First-principles data

PBEsol+DMFT at 600 K with a fixed double counting, paramagnetic gives CaFeB in P4/nmm a calculated paramagnetic-phase band gap from dynamical mean-field theory of 0.0 eV, an effective mass enhancement from dynamical mean-field theory of 1.6, a Sommerfeld coefficient γ per formula unit from DMFT of 19.6 mJ/(mol K²), a max. local √⟨m_z²⟩ (DMFT) of 1.75 μB and a largest long-time local moment (z component, paramagnetic DMFT) of 0.5 μB.
PBEsol+DMFT at 600 K with a fixed double counting, paramagnetic predicts that ZrWCo4Ga2 in P4/mmm (double counting: fixed, kelvin: 600) has a calculated paramagnetic-phase band gap from dynamical mean-field theory of 0.0 eV, an effective mass enhancement from dynamical mean-field theory of 1.9, a Sommerfeld coefficient γ per formula unit from DMFT of 51.9 mJ/(mol K²), a largest long-time local moment (z component, paramagnetic DMFT) of 0.5 μB and a max. local √⟨m_z²⟩ (DMFT) of 1.47 μB.